Calculated properties

Al<sub>7</sub>P<sub>2</sub>As<sub>5</sub> (Imm2), Si<sub>As</sub> defect (site 3 of 3), 1/10 substitution; PBEsol+SOC; substitution energy: 2.15 eV
Ba4PdP2 (I-42d), Ir substituting for Pd, 1 in 4; r²SCAN (remark: doubtful); substitution energy: 1.92 eV
Ca<sub>2</sub>IrNi<sub>4</sub>Sb<sub>3</sub> (C222), Ge<sub>Sb</sub> defect (4-fold site), 1/9 substitution; r²SCAN; substitution energy: 0.06 eV
PtTe (R-3m), Nb substituting for Pt, 1 in 14; r²SCAN (remark: doubtful: it includes the strain energy of another functional's geometry); substitution energy: 0.22 eV
Pt3Cu8 (C2/m), Co substituting for Pt (next to 11 Cu and 1 Pt), 1 in 9; r2SCAN+rVV10 (remark: doubtful: it includes the strain energy of another functional's geometry); substitution energy: 0.91 eV
tetraarsenic triselenide (R-3m), P<sub>As</sub> defect (3-fold site), 1/28 substitution; HSE06+D3(BJ) (remark: doubtful: it includes the strain energy of another functional's geometry); substitution energy: 0.23 eV
La2BiO2 (I4/mmm), H substituting for O, 1 in 10; LDA (remark: doubtful: it includes the strain energy of another functional's geometry); substitution energy: 4.46 eV
Ir2Si (Pnma), Co substituting for Ir (site 1 of 2), 1 in 16; r²SCAN; substitution energy: 0.40 eV
Pd<sub>3</sub>AuBi<sub>2</sub>Sb<sub>6</sub> (R-3), Pb<sub>Bi</sub> defect, 1/8 substitution; r2SCAN+SOC (remark: doubtful: it includes the strain energy of another functional's geometry); substitution energy: -0.01 eV
Zr<sub>2</sub>Ni<sub>2</sub>Au (P4/mbm), Ti<sub>Zr</sub> defect, 1/12 substitution; PBEsol; substitution energy: 0.39 eV
MoPt<sub>4</sub>Ni<sub>3</sub> (C2/m), Cu<sub>Ni</sub> defect (next to 4 Mo and 8 Pt), 1/12 substitution; PBEsol (remark: doubtful: it relaxed to a cell whose proportions differ from the given one's by over 8%); substitution energy: 0.41 eV
B3Si (Imma), Cl substituting for B (site 2 of 4), 1 in 48; PBEsol; substitution energy: 5.40 eV